DFT results

SnSiO4 (Pmn21), (100) surface, 5.9 Å film by r²SCAN -> electron affinity 5.84 eV
YSc2InN4 (I4/mmm) by r²SCAN -> lattice constant a 4.673 Å, lattice constant c 9.267 Å, density 5.737 g/cm³, mean distance to the nearest neighbour 2.314 Å, shortest distance between two atoms 2.307 Å
hexagonal CaMg4Hf (No. 187) by GGA-PBE -> density of states within about 0.4 eV of the Fermi level 0.961 states/eV per atom
orthorhombic Mg2CdZn3O6 (No. 47) by GGA-PBEsol -> mean electron mass 0.20 electron masses
Hf2SnS3Se3 (Cm), sheet, 2 layers by LAK -> electron affinity 5.39 eV
monoclinic ordered Ba0.25Sr0.75ZrO3 (No. 6) by rigid-ion Morse (force field) (remark: doubtful) -> volume 14.3 Å³ per atom
L12 YIn3, (111) surface, film thickness 7.9 Å by r²SCAN -> mean distance to the nearest neighbour 3.191 Å, distance between the film's outermost nuclei 5.606 Å, shortest distance between two atoms 3.179 Å
trigonal PtCuAl3 (No. 156), Ni on the Cu site (NiCu), 1 out of 6 by GGA-PBEsol -> lattice constant a 4.184 Å, lattice constant c 5.027 Å, mean distance from the doped site to its 11 nearest neighbours 2.616 Å, change in volume per atom -0.707 %
Hf3Zr2SnO2 (C2) by MACE-MPA-0 (machine-learned potential) -> elastic Debye temperature 298.7 K
trigonal SnGe2SeTe2 (No. 156), (11-20) surface, film thickness 8.4 Å by GGA-PBE -> electron affinity 4.06 eV
hexagonal CaNi4PbSi2 (No. 187), Pt on the Ni site (PtNi) (7-fold site), 1 out of 16 by LAK (remark: doubtful: it includes the strain energy of another functional's geometry) -> substitution energy -0.89 eV
rhombohedral Bi2Se3 (R-3m), sheet, 2 layers by r2SCAN+D3(BJ) -> mean electron mass 0.12 electron masses
rhombohedral ordered Mg0.5Zn0.5O (No. 160), (11-20) surface, film thickness 6.5 Å by GGA-PBEsol -> surface energy 1.21 J/m²
tetragonal ordered Hf0.25Ti0.75 (No. 123), (110) surface, film thickness 10.6 Å by GGA-PBE -> work function 3.99 eV
cubic CsCl (No. 221) by HSE06@PBE -> theoretical band gap 6.52 eV [expt.: band gap = 8.2 eV]
orthorhombic ordered In0.5Sc0.5N (No. 33), (010) surface, film thickness 10.6 Å by GGA-PBE -> theoretical band gap 1.66 eV
tetragonal BaLi2GeSe4 (No. 121) by GGA-PBEsol -> bulk modulus 36 GPa
orthorhombic Sb3N5 (No. 63) by GGA-PBEsol -> volume 13.7 Å³ per atom
tetragonal SeS (No. 123) by AM05 -> volume 19.1 Å³ per atom
monoclinic Sn3SSe5 (No. 8) by DFT-LDA (remark: doubtful: it includes the strain energy of another functional's geometry) -> energy of formation -0.37 eV per atom
LaCu2Si2 (I4/mmm), (100) surface, 8.2 Å film by rSCAN -> theoretical band gap 0.00 eV [expt.: bulk LaCu2Si2 (ThCr2Si2 type, I4/mmm): band gap = 0 eV (a metal, no gap)]
cubic CuO (No. 216), N on the O site (NO), N doping level: 12.5% by r²SCAN -> lattice constant a 4.458 Å, mean distance from the doped site to its 4 nearest neighbours 1.846 Å, change in volume per atom -0.777 %
orthorhombic PdNiB (No. 31) by DFT-LDA (remark: doubtful: it includes the strain energy of another functional's geometry) -> energy of formation -0.15 eV per atom
WMoSeTe3 (P3m1), neutral Te vacancy (site 1 of 3), 24-atom cell, from the pure elements by optB88-vdW -> defect formation energy 2.73 eV